compound  symmetry  system  functional  E_vac − E_VBM [eV]
H6Na2O6Pt  P-3, trigonal  isolated sheet, 1 monolayer  r²SCAN+rVV10  5.10
Se8SnV2Zr  C2, monoclinic  isolated sheet, 2-layer-thick film  rMS-RPBEl  5.55
CN2Zn  I-42d, tetragonal  (110) surface plane, 15.5 Å thick layer  r²SCAN  6.30
BaO2Zn  Pnma, orthorhombic  (100) surface plane, 14.9 Å thick layer  r²SCAN  3.07